DFT results

1. orthorhombic Li2Cu7NbV2Te12 (Cmm2), temperature: 600, bands: hse06, carriers: holes, doping: 19: r2SCAN's bands fitted to HSE06's (with spin-orbit coupling) band gap of the bands used, in HSE06 with spin-orbit coupling 0.89 eV
2. rhombohedral Au3SbS3 (R3c), temperature: 600, bands: hse06, carriers: electrons, doping: 19: r2SCAN's bands fitted to HSE06's (with spin-orbit coupling) band gap of the bands used, in HSE06 with spin-orbit coupling 1.65 eV
3. CsInAs4 (C2), temperature: 600, bands: hse06, carriers: electrons, doping: 19: r2SCAN's bands fitted to HSE06's (with spin-orbit coupling) band gap of the bands used, in HSE06 with spin-orbit coupling 1.69 eV
4. Na2AuP (Cmcm), temperature: 600, bands: hse06, carriers: electrons, doping: 19: r2SCAN's bands fitted to HSE06's (with spin-orbit coupling) band gap of the bands used, in HSE06 with spin-orbit coupling 0.68 eV
5. cubic LiMoO2 (F-43m): r2SCAN's bands fitted to HSE06's (with spin-orbit coupling) band gap of the bands used, in HSE06 with spin-orbit coupling 2.76 eV
6. CuAsTeSe (P21/c), temperature: 600, bands: hse06, carriers: holes, doping: 19: r2SCAN's bands fitted to HSE06's (with spin-orbit coupling) band gap of the bands used, in HSE06 with spin-orbit coupling 0.61 eV
7. orthorhombic NaAgSb2 (Pna21), temperature: 900, bands: hse06, carriers: electrons, doping: 19: r2SCAN's bands fitted to HSE06's (with spin-orbit coupling) band gap of the bands used, in HSE06 with spin-orbit coupling 0.84 eV
8. tetragonal germania (I41/amd), temperature: 300, bands: hse06, carriers: electrons, doping: 19: r2SCAN's bands fitted to HSE06's (with spin-orbit coupling) band gap of the bands used, in HSE06 with spin-orbit coupling 4.48 eV